the reaction Ru(cymene)(tmm)* → Ru(cyclo[C(CH(CH3)2)CHCHC(CH2)CHCH])(tmm)* + H* on Ru(0001) (cymene: p-cymene, tmm: trimethylenemethane) was studied in harmonic transition-state theory on optB88-vdW//rev-vdW-DF2 (remark: the same calculation in rev-vdW-DF2 missed its lab check on barriers; an adsorbate's ring lies on the surface, and has nearly left its metal), where its log10 of the reverse reaction rate per site in s⁻¹ at unit coverages and 300 °C equals -16.7.
Ni at the coincidence interface of Rh(111) with Ta-terminated WC-type TaN(0001) (one solute atom per 1.00 nm², matched at 16:13 surface cells, rotated by 13.9°, TaN strained by 1.5% and 1.5%) was studied in DFT-r2SCAN (remark: not checked against measurements; an idealized interface, with no sites tried inside the TaN; the host has moments that may be an artifact; the conductor would break within itself first), where its free-surface segregation energy of a solute from a substitutional site in bulk Rh to the Rh fracture surface (negative if bound) equals -0.21 eV.
Within PBEsol ΔSCF on r2SCAN+rVV10 geometries, a Si atom (in Cl5Si2; bonded to 3 Cl and Si) of the adsorbed product of the step N-H* + Si2Cl6 → N-Si(SiCl3)Cl2* + HCl (SiCl3 = trichlorosilyl) on α-cristobalite SiO2(101) surface with 4.9 NH2 groups per nm² (coverage 0.61 per nm²) (remark: its lab check passed, but had no case like this; one of several forms of this termination; the surface is metastable, as it has a lower form; the product may have lower forms) is found to have a Si 2p3/2 core-level binding energy (CLBE, from the surface's pre-adsorption vacuum level, aligned to one measured peak) of 107.36 eV and a Si 2p3/2 binding energy shift relative to the substrate peak of 0.56 eV.
An O atom (neighbours Ga at 1.91 Å (which has 4 O), Ga at 2.04 Å (5 O), In at 2.20 Å (6 O); 3.63 Å from the defect) at interstitial H (charge -1; as H on metal; nearest metals Ga at 1.7 Å, In at 2.1 Å, Ga at 2.5 Å, Ga at 3.1 Å and Ga at 3.4 Å) in amorphous In-Ga-O with In:Ga = 1:2 was studied in DFT-r2SCAN (remark: not checked against measurements; a learned potential made the glass; usually not the lowest form at this charge; without the cell's charged background, about 0.2 eV higher per unit of positive charge; with the core hole its sign may differ), where its initial-state chemical shift of the O 1s binding energy from its mean in the defect-free film equals -0.69 eV and its ΔEB(O 1s, initial state) with respect to the same site in the defect-free cell equals -0.58 eV.
A surface Cu atom (bonded to 8 Cu, and to C of the adsorbate; 0.1 Å above the adsorbate-free surface's top heavy atom; one of 2 alike) beside reacted InMe3 (split into CH3In (on Cu) and 2 × CH3 (on Cu)) on bare Cu(100) (coverage 0.99 per nm²) was studied in r2SCAN on r2SCAN+rVV10 geometries (remark: other products may be lower), where its ground-state Bader charge of Cu equals 0.15 e and its final-state Bader charge of Cu, including the core-hole charge equals 0.64 e.
A C atom (bonded to 3 H and O) of intact adsorbed MeOH on hydroxylated monoclinic HfO2(-111) slab carrying 2.3 terminal OH groups, 2.3 bridging OH groups and 2.3 H2O molecules per square nanometer of surface (coverage 0.76 per nm²) was studied in PBEsol ΔSCF on r2SCAN+rVV10 geometries (remark: not checked against measurements), where its C 1s binding energy shift relative to C bonded to 3 H and O in gas-phase methanol equals -0.59 eV.
Within PBEsol ΔSCF on r2SCAN+rVV10 geometries, a Hf atom (bonded to O and 11 C, and to O of the surface) of intact adsorbed Hf(MeCp)2Me(OMe) on hydroxylated (-111) face of monoclinic-phase ZrO2 bearing 4.5 bridging OH groups per square nanometer (coverage 0.75 per nm²) (remark: its lab check passed, but had no case like this; its calibration, in a metal, may not carry over; less sure for a transition metal in a compound) is found to have a Hf 4f7/2 core-level binding energy (CLBE, from the surface's pre-adsorption vacuum level, aligned to one measured peak) of 20.54 eV.
Mg substituting for Co at the coincidence interface of Si-terminated CoSi2(111) with two sheets of graphene (one solute atom per 1.10 nm², matched at 3:7 surface cells, rotated by 10.9°, graphene strained by 0.1% and 0.1%) was studied in rev-vdW-DF2 (remark: the same calculation in r2SCAN missed its lab check; an idealized interface, with no sites tried inside the graphene), where its Rice-Wang change in work of separation per solute atom, solute on the CoSi2 fracture surface (negative if embrittling) equals 0.18 eV.
Within a mean-field microkinetic model on optB88-vdW//rev-vdW-DF2 (worse than guessing on published processes), thermal ALD of TiAl on Al-terminated γ-TiAl(110) from TiI4, then Al(CH3CH(CH2)CH3)3 (doses: 10 Pa for 2 s then 100 Pa for 10 s, with 5 s purges) (remark: this model missed its lab check; saturation is unsure, as dense layers rebuild the surface; self-limited growth, off the film's composition, with solid TiC favoured; the amount may depend on the film's assumed reach) is found to have a net Al atom uptake per ALD cycle at 300 °C of 22 atoms/nm² and a net Ti atom uptake per ALD cycle at 300 °C of 7.2 atoms/nm².
AlP (space group F-43m) (in shear on (111) along [1-10], other stresses relaxed) was studied in DFT-r2SCAN (remark: not checked against measurements), where its engineering shear strain at peak shear stress equals 35 %.
hexagonal MoP (space group P-6m2) (WC-type structure, in shear on (0001) along [1-100], other stresses relaxed) was studied in DFT-r2SCAN, where its deformation energy (1.4% strain in shear) equals 1.5 meV/atom, its deformation energy (3.5% strain in shear) equals 9.6 meV/atom, its deformation energy (7% strain in shear) equals 37.9 meV/atom, its deformation energy (10.5% strain in shear) equals 82.9 meV/atom, its deformation energy (14% strain in shear) equals 141.3 meV/atom and its deformation energy (17.5% strain in shear) equals 206.9 meV/atom.
the aqueous cleavage of the Zn-Se bond of Zn(OH)(H2O)2-SeH (a cluster model of ZnSe) by H3PO4 (3 further explicit waters, etchant at 1 mol/L, a path on which the metal first binds the new group) was studied in LC-ωPBE-D3(BJ)/SMD//B3LYP-D4 (remark: this method missed its lab check; the change with temperature is unreliable; the metal has fewer neighbors than in many solids, so may react far more easily than its film; the metal may hold too few waters; ωB97M-V's barriers on metals are below measured ones), where its log10 of the reaction rate per bond in 1/s from the Eyring equation at 80 °C with 1 M etchant equals 4.8 and its log10 of the reaction rate per bond in 1/s from the Eyring equation at 160 °C with 1 M etchant equals 6.4.
the gas-phase dissociative ionization e⁻ + Mg(tBu)2 → Mg(tBu)⁺ + tBu + 2 e⁻ was studied in B2GP-PLYP-D3(BJ)//ωB97X-D3(BJ) (remark: not checked against measurements), where its thermochemical threshold at 0 K equals 8.06 eV.
zinc blende AlN with Mg on 37.5% of the cation sites and W on 12.5% of the cation sites (stress-free, one quasi-random Al24Mg18W6N48 cell) was studied in r2SCAN+rVV10, where its ECN(N) equals 3.6 and its average length of bonds to N equals 1.932 Å.
Within LAK on r2SCAN geometries, an O atom (bonded to 3 Ga; 3.05 Å from the defect) at an O vacancy (charge 0; the missing O was bonded to 3 Ga; nearest metals Ga at 1.7 Å, Ga at 2.2 Å, Ga at 2.2 Å, Ga at 3.4 Å and Ga at 3.5 Å) in amorphous In-Ga-O with In:Ga = 1:5 (remark: such values missed their lab check; a learned potential made the glass; includes a lasting rearrangement of the glass) is found to have a C_Q(¹⁷O) of 4.59 MHz.
Within rev-vdW-DF2, I/WSi2(112) (tetragonal, Si termination, Br precoverage 6.4 nm⁻²) (1.24 nm² cell) (remark: the surface itself rearranges; the layer rearranges into a higher form than its reference, and a lower one may exist; the layer has a lower arrangement that the search missed) is found to have a shortest I–Si bond length between adsorbate and surface of 2.46 Å.
Within r2SCAN on r2SCAN+rVV10 geometries, one Kr atom in Zr2Al2O7 (amorphous) (at one cell's lowest site, centred 2.4 Å from the nearest atom of the undisturbed glass, closest contact Kr to O 2.73 Å) (remark: not checked against measurements; a learned potential made the glass; bonds of the glass change) is found to have a binding energy of the dissolved species in the host (free gas as zero, negative if bound) of 2.06 eV.
Within DD-PBE0 on HSE06 geometries, Sc on Hf's site in HfZrO4 (space group Pc) (polar orthorhombic phase, Hf and Zr in alternate (001) planes, charge +1, spin 1, about C1 symmetry) (remark: a lower, rearranged state exists) is found to have an integrated spin density summed over all Hf sites of -0.02 electrons, an integrated spin density summed over all O sites of 2.08 electrons, an integrated spin density summed over all Sc sites of -0.02 electrons and an integrated spin density summed over all Zr sites of -0.04 electrons.
Within CCSD(T)//ωB97X-D3(BJ), the gas-phase dissociative ionization e⁻ + BH(iPr)2 → B(iPr)2⁺ + H + 2 e⁻ (remark: not checked against measurements) is found to have a thermochemical threshold at 0 K of 10.18 eV.
The reaction Si-C + H2S → Si-SH + H-C of one molecule with one Si-C bond in amorphous SiOCN with 11% H (modelled as Si40O40N18C10H14) (at one 1.88 Å bond picked as typical, with the attacked Si bonded to 2 O, 1 N and 1 C, and the leaving C to 4 Si at angles of 105°, 111° and 122° to the bond) was studied in PBE0-D3(BJ) on r2SCAN+rVV10 geometries (remark: not checked against measurements; the glass is a bond-switching model), where its energy of the molecular precursor state relative to the gas-phase molecule plus the empty glass equals -0.47 eV.
Within rev-vdW-DF2, the reaction HCOOH* → HCO* + OH* on Rh(211) precovered with 9.4 CO per nm² (1.07 nm² cell) is found to have a carbon-oxygen distance in the activated complex (bond being broken) of 1.71 Å, a modulus of the imaginary harmonic frequency of the transition structure on a rigid slab of 351 cm^-1, a net adsorbate charge at the transition state from Bader analysis of -0.19 e and a ZPE correction to the forward barrier of -0.10 eV.
The [010] step on the (100) surface of cubic Ni (space group Fm-3m) (unreconstructed, one layer high, from the vicinal (701) surface with terraces 12.1 Å wide) was studied in RPBE on rescaled PBEsol geometries (remark: such dipoles came out smaller than the few measured ones), where its step dipole moment per repeat unit (positive when it reduces the work function) equals 0.176 D.
the reactant complex of the gas-phase reaction Ru(cyclo[CHCHCHCHN])(EtCp) + SiH(OSiH3)3 → RuH(cyclo[CHCHCHCHN]) + Si(OSiH3)3(cyclo[C(CH2CH3)CHCHCHCH]) (singlet; second reactant: a molecular model of a hydride; surface modeled: silica) was studied in r2SCAN-D4//ωB97X-D3(BJ) (remark: not checked against measurements), where its enthalpy relative to the separated reactants at 298 K equals -32.1 kJ mol⁻¹.
Within DFT-r2SCAN, an In atom (bonded to 6 O; 2.77 Å from the defect) at interstitial H (charge +1; as a hydroxyl; nearest metals In at 2.5 Å, In at 2.6 Å, In at 2.8 Å, Ga at 2.8 Å and In at 3.1 Å) in amorphous In-Ga-O with In:Ga = 2:1 (remark: not checked against measurements; a learned potential made the glass; without the cell's charged background, about 0.2 eV higher per unit of positive charge; with the core hole its sign may differ) is found to have an initial-state chemical shift of the In 1s binding energy from its mean in the defect-free film of -0.08 eV and a ΔEB(In 1s, initial state) with respect to the same site in the defect-free cell of 0.28 eV.
The recoil ejection of Br from the surface of Br/Ge(100) at a coverage of 4.7 nm⁻² (substrate initially bare with p(2×2) buckled dimers) (kick along the outward normal to the Br atom, which has 1 Br-Ge bond to the surface and is outermost, 1.28 nm² cell at 0 K) was studied in DFT-r2SCAN (remark: this method missed its lab check on differences between elements' cohesive energies), where its rigid dissociation energy for loss of neutral Br (no atoms relaxed) equals 3.05 eV.
Within LAK on r2SCAN geometries, an H atom (of a hydroxyl; nearest O at 0.967 and 2.08 Å; its O has Zn at 2.00 Å (which has 3 O), In at 2.08 Å (6 O)) at interstitial H (charge -1; as a hydroxyl; nearest metals Zn at 2.5 Å, In at 2.5 Å, Zn at 2.5 Å, In at 2.6 Å and Zn at 2.6 Å) in amorphous InGaZnO4 generated with a cooling rate of 3 K/ps (remark: such values missed their lab check, which had only other elements; a learned potential made the glass; it may ionize in a larger cell; metals trap two of the electrons, and in HSE06 such forms are almost never as stable as charge +1; includes a lasting rearrangement of the glass) is found to have a C_Q (e²qQ/h) of ²H of 0.288 MHz and an asymmetry ηQ of the quadrupole coupling tensor of 0.08.
Within r2SCAN+rVV10 on r2SCAN geometries, an extra Ni atom in phosphosilicate glass with one P to eight Si (Fermi level at mid-gap) (remark: not checked against measurements; the glass is a bond-switching model) is found to have a q of the most stable charge state of 1 e.
Within RPBE on r2SCAN geometries, Pt impurity in cubic Mo3Si (space group Pm-3n) (rich limits set by the pure elements or spontaneous vacancies, ignoring other compounds) (remark: not checked against measurements; a lower, disordered structure isn't counted; this route is in doubt) is found to have an equilibrium Ea for interstitial diffusion from the ground-state site, Mo-rich of 7.13 eV and an equilibrium Ea for interstitial diffusion from the ground-state site, Si-rich of 5.90 eV.
Within rev-vdW-DF2, transfer of an H atom from adsorbed Mo((CH3)3CN)2(N(CH3)2)2 to the Mo(321) surface, giving Mo((CH3)3CN)2(CH3NCH2)(N(CH3)2)* + H*, with 7.8 O atoms per nm² already adsorbed (1.67 nm² cell) (remark: this method missed its lab check on clean surfaces' barriers; the layer rearranges into a higher form than its reference, and a lower one may exist) is found to have an ETS − E(gas-phase reactant) of -1.81 eV.
Within DFT-PBEsol, the band of the Si-H stretch of SiH bonded to Ge and two Si (one mode per cell) at the reacting site after the step B2H6(g) → BH3* + BH3(g) (at two bonded surface atoms (bare Ge and bare Ge)) on Si(110) covered with hydrogen except at the reacting site (1.3 nm² cell) (remark: not checked against measurements; the product may have lower forms) is found to have an integrated IR absorption intensity per cell, polarised along the surface normal of 5.9 km/mol.
The Ta interstitial (Ta_{i}) in cubic AlGa3P4 (space group P-43m) (an ordered alloy, with the pure elements as reservoirs) was studied in DFT-HSE06 (remark: a lower state may be missing; a hybrid suits this metal reservoir poorly; not checked against measurements), where its defect formation enthalpy with the Fermi energy at midgap equals 3.93 eV, its lowest-formation-energy charge state at midgap equals 1 e, its charge-state +2 formation energy (EF at the VB maximum) equals 1.75 eV, its charge-state +1 formation energy (EF at the VB maximum) equals 2.79 eV, its charge-state 0 formation energy (EF at the VB maximum) equals 4.33 eV and its charge-state -1 formation energy (EF at the VB maximum) equals 6.38 eV.
Within DFT-r2SCAN, an interstitial Y atom in organosilicate glass (SiCOH) with 25% CH2 bridges (charge +3, mean over cells' lowest sites) (remark: the glass is a bond-switching model) is found to have a Bader charge of Y of 2.33 e and a total magnetization of 0.0 μ_B.